{"formula": "RaMg₂Sb₂", "sg": "P3̄m1", "xc": "r²SCAN+rVV10", "electron effective mass mn* (density of states) [m_0]": 1.2, "Nc at room temperature [per cm³]": 3.2e+19, "splitting between the lowest and second-lowest conduction bands [eV]": 1.44, "hole effective mass mp* [m_0]": 0.51, "DOS effective mass m*_DOS (holes) [m_0]": 1.1, "valence-band effective DOS at room temperature [per cm³]": 2.7e+19}
{"formula": "BaInAlF₆", "sg": "P3m1", "xc": "DFT (r2SCAN)", "electron effective mass mn* (density of states) [m_0]": 1.2, "Nc at room temperature [per cm³]": 3.5e+19, "splitting between the lowest and second-lowest conduction bands [eV]": 0.99, "hole effective mass mp* [m_0]": 2.3, "DOS effective mass m*_DOS (holes) [m_0]": 4.4, "valence-band effective DOS at room temperature [per cm³]": 2.3e+20}
{"formula": "CuMg₃₀MnO₃₂", "sg": "P4/mmm", "xc": "r²SCAN+U", "electron effective mass mn* (density of states) [m_0]": 7.7, "Nc at room temperature [per cm³]": 5.4e+20, "E(next same-spin CB) − E(lowest CB) [eV]": 2.99, "energy separation to the opposite-spin conduction band minimum [eV]": 3.15, "hole effective mass mp* [m_0]": 13, "DOS effective mass m*_DOS (holes) [m_0]": 7.2}
{"formula": "ordered Mg₀.₂Cd₀.₈O", "sg": "I4/m", "xc": "DFT (r2SCAN)", "electron effective mass mn* (density of states) [m_0]": 0.18, "Nc at room temperature [per cm³]": 2e+18, "hole effective mass mp* [m_0]": 1.4, "DOS effective mass m*_DOS (holes) [m_0]": 6.8, "valence-band effective DOS at room temperature [per cm³]": 4.4e+20, "valence-band separation Ev1 − Ev2 [eV]": 0.00}
{"formula": "BiCrTaO₆", "sg": "Cmm2", "xc": "r²SCAN+U", "electron effective mass mn* (density of states) [m_0]": 0.65, "Nc at room temperature [per cm³]": 1.3e+19, "E(next same-spin CB) − E(lowest CB) [eV]": 2.17, "energy separation to the opposite-spin conduction band minimum [eV]": 0.03, "hole effective mass mp* [m_0]": 1.4, "DOS effective mass m*_DOS (holes) [m_0]": 2.2}
{"formula": "K₄AtBr₃", "sg": "Cmmm", "xc": "r²SCAN+rVV10", "electron effective mass mn* (density of states) [m_0]": 0.35, "Nc at room temperature [per cm³]": 5.2e+18, "splitting between the lowest and second-lowest conduction bands [eV]": 1.19, "hole effective mass mp* [m_0]": 1.7, "DOS effective mass m*_DOS (holes) [m_0]": 4.4, "valence-band effective DOS at room temperature [per cm³]": 2.3e+20}
{"formula": "Mn(NO₃)₂", "sg": "Pa3̄", "xc": "r²SCAN+U", "electron effective mass mn* (density of states) [m_0]": 11, "Nc at room temperature [per cm³]": 9.7e+20, "E(next same-spin CB) − E(lowest CB) [eV]": 0.00, "hole effective mass mp* [m_0]": 5.2, "DOS effective mass m*_DOS (holes) [m_0]": 5.7, "valence-band effective DOS at room temperature [per cm³]": 3.4e+20}
{"formula": "VO(SO₄)", "sg": "P1̄", "xc": "r²SCAN+U", "electron effective mass mn* (density of states) [m_0]": 10, "Nc at room temperature [per cm³]": 8e+20, "E(next same-spin CB) − E(lowest CB) [eV]": 0.03, "energy separation to the opposite-spin conduction band minimum [eV]": 0.78, "DOS effective mass m*_DOS (holes) [m_0]": 10, "valence-band effective DOS at room temperature [per cm³]": 8e+20}
{"formula": "w-AlN", "xc": "DFT (r2SCAN)", "electron effective mass mn* (density of states) [m_0]": 0.31, "Nc at room temperature [per cm³]": 4.3e+18, "splitting between the lowest and second-lowest conduction bands [eV]": 2.56, "hole effective mass mp* [m_0]": 1.0, "DOS effective mass m*_DOS (holes) [m_0]": 1.8, "valence-band effective DOS at room temperature [per cm³]": 5.9e+19}
{"formula": "SrSiO₃", "sg": "Pna2₁", "xc": "DFT (r2SCAN)", "electron effective mass mn* (density of states) [m_0]": 0.52, "Nc at room temperature [per cm³]": 9.3e+18, "splitting between the lowest and second-lowest conduction bands [eV]": 1.02, "hole effective mass mp* [m_0]": 11, "DOS effective mass m*_DOS (holes) [m_0]": 14, "valence-band effective DOS at room temperature [per cm³]": 1.3e+21}
{"formula": "Li₅RhO₄", "sg": "P2/m", "xc": "DFT (r2SCAN)", "electron effective mass mn* (density of states) [m_0]": 6.6, "Nc at room temperature [per cm³]": 4.2e+20, "splitting between the lowest and second-lowest conduction bands [eV]": 0.24, "hole effective mass mp* [m_0]": 3.4, "DOS effective mass m*_DOS (holes) [m_0]": 4.3, "valence-band effective DOS at room temperature [per cm³]": 2.2e+20}
{"formula": "BaCuMgF₇", "sg": "P2₁/c", "xc": "DFT (r2SCAN)", "electron effective mass mn* (density of states) [m_0]": 25, "Nc at room temperature [per cm³]": 3.1e+21, "E(next same-spin CB) − E(lowest CB) [eV]": 0.00, "hole effective mass mp* [m_0]": 11, "DOS effective mass m*_DOS (holes) [m_0]": 14, "valence-band effective DOS at room temperature [per cm³]": 1.3e+21}
{"formula": "Rb₂FeCl₄", "sg": "I4/mmm", "xc": "r²SCAN+U+rVV10", "electron effective mass mn* (density of states) [m_0]": 5.0, "Nc at room temperature [per cm³]": 2.8e+20, "E(next same-spin CB) − E(lowest CB) [eV]": 0.01, "hole effective mass mp* [m_0]": 5.4, "DOS effective mass m*_DOS (holes) [m_0]": 6.6, "valence-band effective DOS at room temperature [per cm³]": 4.3e+20}
{"formula": "TlSn(SO₄)₂", "sg": "R3̄", "xc": "DFT (r2SCAN)", "electron effective mass mn* (density of states) [m_0]": 5.9, "Nc at room temperature [per cm³]": 3.6e+20, "E(next same-spin CB) − E(lowest CB) [eV]": 2.82, "hole effective mass mp* [m_0]": 32, "DOS effective mass m*_DOS (holes) [m_0]": 23, "valence-band effective DOS at room temperature [per cm³]": 2.8e+21}
{"formula": "Rb2PbNiBr6", "sg": "Fm-3m", "xc": "r²SCAN+U+rVV10", "electron effective mass mn* (density of states) [m_0]": 5.6, "Nc at room temperature [per cm³]": 3.4e+20, "E(next same-spin CB) − E(lowest CB) [eV]": 0.00, "hole effective mass mp* [m_0]": 0.77, "DOS effective mass m*_DOS (holes) [m_0]": 1.6, "valence-band effective DOS at room temperature [per cm³]": 4.9e+19}
{"formula": "WOF4", "sg": "I4", "xc": "r²SCAN+rVV10", "electron effective mass mn* (density of states) [m_0]": 6.8, "Nc at room temperature [per cm³]": 4.4e+20, "splitting between the lowest and second-lowest conduction bands [eV]": 0.19, "hole effective mass mp* [m_0]": 6.3, "DOS effective mass m*_DOS (holes) [m_0]": 30, "valence-band effective DOS at room temperature [per cm³]": 4.1e+21}
{"formula": "CaScGaS₄", "sg": "Imma", "xc": "DFT (r2SCAN)", "electron effective mass mn* (density of states) [m_0]": 0.27, "Nc at room temperature [per cm³]": 3.5e+18, "splitting between the lowest and second-lowest conduction bands [eV]": 1.61, "hole effective mass mp* [m_0]": 0.76, "DOS effective mass m*_DOS (holes) [m_0]": 1.1, "valence-band effective DOS at room temperature [per cm³]": 2.8e+19}
{"formula": "Sr₂(Se₂O₅)(SeO₃)", "sg": "P1̄", "xc": "DFT (r2SCAN)", "electron effective mass mn* (density of states) [m_0]": 5.1, "Nc at room temperature [per cm³]": 2.9e+20, "splitting between the lowest and second-lowest conduction bands [eV]": 0.49, "hole effective mass mp* [m_0]": 10, "DOS effective mass m*_DOS (holes) [m_0]": 11, "valence-band effective DOS at room temperature [per cm³]": 8.9e+20}
{"formula": "CsGdMgSe3", "sg": "Cmcm", "xc": "r²SCAN+rVV10", "electron effective mass mn* (density of states) [m_0]": 15, "Nc at room temperature [per cm³]": 1.5e+21, "E(next same-spin CB) − E(lowest CB) [eV]": 0.00, "hole effective mass mp* [m_0]": 1.5, "DOS effective mass m*_DOS (holes) [m_0]": 2.5, "valence-band effective DOS at room temperature [per cm³]": 9.7e+19}
{"formula": "KAg₂NbSe₄", "sg": "Ama2", "xc": "r²SCAN+rVV10", "electron effective mass mn* (density of states) [m_0]": 2.6, "Nc at room temperature [per cm³]": 1e+20, "splitting between the lowest and second-lowest conduction bands [eV]": 0.05, "hole effective mass mp* [m_0]": 1.4, "DOS effective mass m*_DOS (holes) [m_0]": 2.6, "valence-band effective DOS at room temperature [per cm³]": 1e+20}
{"formula": "Eu₃YV₄O₁₆", "sg": "C222", "xc": "DFT (r2SCAN)", "electron effective mass mn* (density of states) [m_0]": 15, "Nc at room temperature [per cm³]": 1.4e+21, "E(next same-spin CB) − E(lowest CB) [eV]": 0.04, "energy separation to the opposite-spin conduction band minimum [eV]": 2.60, "hole effective mass mp* [m_0]": 17, "DOS effective mass m*_DOS (holes) [m_0]": 11}
{"formula": "Pm(BH₄)₃", "sg": "Fm3̄c", "xc": "DFT (r2SCAN)", "electron effective mass mn* (density of states) [m_0]": 3.6, "Nc at room temperature [per cm³]": 1.7e+20, "splitting between the lowest and second-lowest conduction bands [eV]": 0.00, "hole effective mass mp* [m_0]": 1.2, "DOS effective mass m*_DOS (holes) [m_0]": 2.8, "valence-band effective DOS at room temperature [per cm³]": 1.2e+20}
{"formula": "antifluorite Li₂O", "xc": "DFT (r2SCAN)", "electron effective mass mn* (density of states) [m_0]": 1.1, "Nc at room temperature [per cm³]": 3e+19, "hole effective mass mp* [m_0]": 2.2, "DOS effective mass m*_DOS (holes) [m_0]": 7.1, "valence-band effective DOS at room temperature [per cm³]": 4.8e+20, "valence-band separation Ev1 − Ev2 [eV]": 0.00}
{"formula": "BaGdNiFeO₅", "sg": "P4mm", "xc": "r²SCAN+U", "electron effective mass mn* (density of states) [m_0]": 1.0, "Nc at room temperature [per cm³]": 2.7e+19, "E(next same-spin CB) − E(lowest CB) [eV]": 0.46, "hole effective mass mp* [m_0]": 1.1, "DOS effective mass m*_DOS (holes) [m_0]": 2.8, "valence-band effective DOS at room temperature [per cm³]": 1.2e+20}
{"formula": "CsRbPdF₆", "sg": "P3m1", "xc": "DFT (r2SCAN)", "electron effective mass mn* (density of states) [m_0]": 15, "Nc at room temperature [per cm³]": 1.5e+21, "splitting between the lowest and second-lowest conduction bands [eV]": 0.04, "hole effective mass mp* [m_0]": 12, "DOS effective mass m*_DOS (holes) [m_0]": 21, "valence-band effective DOS at room temperature [per cm³]": 2.4e+21}
{"formula": "MnScInF₆", "sg": "P312", "xc": "r²SCAN+U", "electron effective mass mn* (density of states) [m_0]": 0.42, "Nc at room temperature [per cm³]": 6.9e+18, "E(next same-spin CB) − E(lowest CB) [eV]": 0.47, "energy separation to the opposite-spin conduction band minimum [eV]": 0.28, "hole effective mass mp* [m_0]": 2.0, "DOS effective mass m*_DOS (holes) [m_0]": 1.9}
{"formula": "Zr₂Pd₂GaSb", "sg": "I4̄2d", "xc": "DFT (r2SCAN)", "electron effective mass mn* (density of states) [m_0]": 1.1, "Nc at room temperature [per cm³]": 2.9e+19, "splitting between the lowest and second-lowest conduction bands [eV]": 0.00, "hole effective mass mp* [m_0]": 1.0, "DOS effective mass m*_DOS (holes) [m_0]": 3.6, "valence-band effective DOS at room temperature [per cm³]": 1.7e+20}
{"formula": "SrVO3Cl", "sg": "Pnma", "xc": "DFT (r2SCAN)", "electron effective mass mn* (density of states) [m_0]": 3.8, "Nc at room temperature [per cm³]": 1.9e+20, "splitting between the lowest and second-lowest conduction bands [eV]": 0.00, "hole effective mass mp* [m_0]": 2.9, "DOS effective mass m*_DOS (holes) [m_0]": 5.3, "valence-band effective DOS at room temperature [per cm³]": 3.1e+20}
{"formula": "La₂ZnSe₄", "sg": "P2₁/m", "xc": "r²SCAN+rVV10", "electron effective mass mn* (density of states) [m_0]": 0.40, "Nc at room temperature [per cm³]": 6.3e+18, "splitting between the lowest and second-lowest conduction bands [eV]": 1.29, "hole effective mass mp* [m_0]": 0.53, "DOS effective mass m*_DOS (holes) [m_0]": 0.93, "valence-band effective DOS at room temperature [per cm³]": 2.3e+19}
{"formula": "Y2AgBiO6", "sg": "R3", "xc": "DFT (r2SCAN)", "electron effective mass mn* (density of states) [m_0]": 0.54, "Nc at room temperature [per cm³]": 1e+19, "splitting between the lowest and second-lowest conduction bands [eV]": 3.44, "hole effective mass mp* [m_0]": 7.6, "DOS effective mass m*_DOS (holes) [m_0]": 13, "valence-band effective DOS at room temperature [per cm³]": 1.2e+21}
{"formula": "NaTlSr₂Br₆", "sg": "R3", "xc": "r²SCAN+rVV10", "electron effective mass mn* (density of states) [m_0]": 0.95, "Nc at room temperature [per cm³]": 2.3e+19, "splitting between the lowest and second-lowest conduction bands [eV]": 1.04, "hole effective mass mp* [m_0]": 5.4, "DOS effective mass m*_DOS (holes) [m_0]": 7.3, "valence-band effective DOS at room temperature [per cm³]": 4.9e+20}
{"formula": "Fr₂NaCuF₆", "sg": "Fm3̄m", "xc": "DFT (r2SCAN)", "electron effective mass mn* (density of states) [m_0]": 7.6, "Nc at room temperature [per cm³]": 5.3e+20, "E(next same-spin CB) − E(lowest CB) [eV]": 0.02, "hole effective mass mp* [m_0]": 9.6, "DOS effective mass m*_DOS (holes) [m_0]": 15, "valence-band effective DOS at room temperature [per cm³]": 1.5e+21}